Simulation summary

crystal & case & method & remark & log10 of the forward rate constant in s⁻¹ at 200 °C & log10 of the forward rate constant in s⁻¹ at 300 °C & log10 of the forward rate constant in s⁻¹ at 400 °C & log₁₀(k_−1/s⁻¹), reverse step, per site with θ = 1 for each reacting adsorbate, T = 300 °C \\
\hline
reaction AlH2(Me-amd)* → AlH(Me-amd)* + H* on Ir(111) & Me-amd: N,N'-dimethylacetamidinate & harmonic transition-state theory on rev-vdW-DF2 & this method missed its lab check on barriers; a bond is so stretched that an adsorbate may be little more than its pieces & 12.7 & 12.8 & 12.9 & 12.5 \\
the reaction N2H4* → NH2NH* + H* on Ru(0001) precovered with 1.9 (EtCp) per nm² & 1.59 nm² cell & harmonic transition-state theory on optB88-vdW//rev-vdW-DF2 & the same calculation in rev-vdW-DF2 missed its lab check on clean surfaces' barriers & 6.9 & 8.0 & 8.8 & -0.7 \\